Calculated properties

## SmMg3N3 (R3m)
r²SCAN results
calculated density: 4.62 g/cm³

## spinel CaCr₂O₄
r2SCAN+U results
magnetic moment: 0.9 μB per atom